DFT results

(0001) Ta<sub>4</sub>Mo surface (No. 166), film 14.1 angstroms in thickness by DFT (r2SCAN) => nearest-neighbor distance averaged over all atoms 2.733 Å, distance between the top and bottom atomic planes of the slab 12.79 Å, minimum atomic pair distance r<sub>min</sub> 2.626 Å
MgZrSb2 (P-3m1), Cu substituting for Mg, 1 in 9 by vdW-DF-cx (remark: doubtful: it includes the strain energy of another functional's geometry) => ΔE<sub>sub</sub> 1.17 eV
Pt<sub>5</sub>SSe<sub>5</sub>Te<sub>4</sub> (No. 156) by r2SCAN+D3(BJ) => a 3.846 Å, unit-cell edge length c 25.89 Å
Zr2TiMoC4 (R3m), neutral Mo-on-Ti antisite, 32-atom cell by hybrid DFT (HSE06) => DOS near E<sub>F</sub> (about ±0.4 eV) 0.160 states/eV per atom
Hg<sub>2</sub>SiS<sub>4</sub> (No. 82), gallium atom occupying a mercury lattice site (site 2 of 2), 1-in-10 replacement by hybrid DFT (HSE06) (remark: doubtful: it includes the strain energy of another functional's geometry) => ΔE<sub>sub</sub> 0.17 eV
(110) Sr<sub>2</sub>SnO<sub>4</sub> surface (No. 64), film 7.8 angstroms in thickness by DFT (PBEsol) => electron affinity χ 2.61 eV
HgZnS2, (110) film, about 8 Å thick (on the ordered crystal's own axes) by hybrid DFT (HSE06) => calculated VBM–CBM gap 2.46 eV
Ta2WC3 (I4/mmm) by TM (remark: doubtful: it includes the strain energy of another functional's geometry) => ΔE<sub>f</sub> -0.40 eV/atom
(11-20) RbGaSbH surface (No. 156), film 10.9 angstroms in thickness by DFT-LDA (remark: doubtful: it includes the strain energy of another functional's geometry) => surface energy per unit area 0.51 J m⁻²
Cr<sub>6</sub>N<sub>2</sub>AsP (No. 121) by TM (remark: doubtful: it includes the strain energy of another functional's geometry) => ΔE<sub>f</sub> -0.39 eV/atom
CsMnO6At (P312), neutral Li interstitial, 27-atom cell by DFT (PBEsol) => total magnetic moment per cell 7.999 μB, highest spin magnetic moment among all atomic sites 2.415 μB
PtMn (P4/mmm) by WC (remark: not the ground state) => DOS near E<sub>F</sub> (about ±0.4 eV) 0.689 states/eV per atom, spin polarization near E<sub>F</sub> 3.33 %, highest spin magnetic moment among all atomic sites 3.726 μB [experimental value: ordered moment 4.3 μB (for Mn, neutron diffraction)]